DFT results

Within PBEsol, Hg3SSe2 (space group P3m1) (remark: without LO-TO splitting) is found to have a highest Γ-point phonon frequency of 265 cm^-1.

Within r2SCAN, tetragonal Al₃PAs₂ (space group I4/mmm, #139) is found to have an atomic volume of 17.5 Å3/atom.

Within r²SCAN+SOC, tetragonal ordered Ba₂As₀.₅P₀.₅ (space group P4/mmm, #123) is found to have a formation energy from the elements of -1.07 eV/atom.

monoclinic Mg₃Te₂S (space group Cc, #9) (+1.5% biaxial strain in the (001) plane, other dimensions held) was studied in HSE06, where its theoretical electronic band gap equals 2.99 eV.

rhombohedral ordered Mg₀.₂₅Cd₀.₇₅S₀.₅Se₀.₅ (space group R3m, #160) was studied in r2SCAN, where its formation energy from the elements equals -0.97 eV/atom.

monoclinic ordered Cs₁.₅Rb₀.₅PdTe₂ (space group C2, #5) was studied in HSE06, where its theoretical electronic band gap equals 1.27 eV.

Within r2SCAN, tetragonal EuPtAgGe₂ (space group I4̄m2, #119) (remark: not the ground state) is found to have a formation energy from the elements of -0.60 eV/atom.

Within optB88-vdW, rhombohedral Y₂Rh₃Si (space group R3̄m, #166) is found to have an atomic volume of 17.5 Å3/atom.

Within EAM (force field), PtAu5 (space group Cmmm) (-3.6% biaxial strain in the (100) plane) is found to have an atomic volume of 17.3 Å3/atom.

hexagonal NiSn (space group P6₃/mmc, #194) (-0.75% uniaxial strain along [0001]) was studied in r2SCAN, where its lattice constant a equals 3.956 angstrom, its length of lattice vector c equals 5.005 angstrom, its D_calc equals 8.686 g cm⁻³, its mean nearest-neighbour distance equals 2.553 angstrom, its minimum first-shell coordination distance d_min of Sn equals 2.604 angstrom and its first-shell Sn bond distance (max.) equals 2.604 angstrom. Experimentally, unstrained NiSn (NiAs type, P63/mmc) has a = 4.048, c = 5.123 Å (298 K).

Within LDA, PbGeTe4 (space group I422) (-0.5% biaxial strain in the (001) plane) is found to have an atomic volume of 29.2 Å3/atom.

monoclinic ordered Ga₀.₂₅Al₀.₇₅P₀.₂₅Sb₀.₇₅ (space group Pm, #6) was studied in HSE06 (remark: doubtful: it includes the strain energy of another functional's geometry), where its formation energy from the elements equals -0.33 eV/atom.

rhombohedral RbOsF₆ (space group R3̄, #148) was studied in SevenNet-0 (machine-learned potential), where its Voigt–Reuss–Hill shear modulus equals 4.62 GPa, its Young's modulus (Voigt–Reuss–Hill average) equals 12.41 GPa, its elastic stiffness c11 equals 25.74 GPa, its elastic stiffness c12 equals 9.98 GPa, its elastic stiffness c13 equals 6.53 GPa and its elastic stiffness c33 equals 22.32 GPa.

orthorhombic TiRu₂ (space group Cmmm, #65) was studied in PET-OMat-S (machine-learned potential), where its formation energy from the elements equals -0.26 eV/atom.

Within r2SCAN, monoclinic Pb₂HgO₂Cl₂ (space group C2/m, #12) is found to have a lattice constant a of 11.84 angstrom, a unit-cell edge length b of 3.928 angstrom, a length of lattice vector c of 8.009 angstrom, a D_calc of 7.651 g cm⁻³, a mean nearest-neighbour distance of 2.420 angstrom and a cell angle beta (conventional cell) of 123.2 deg.

Within MACE-MPA-0 (machine-learned potential), tetragonal Ta₆WPt (space group I4/mmm, #139) is found to have an atomic volume of 17.5 Å3/atom.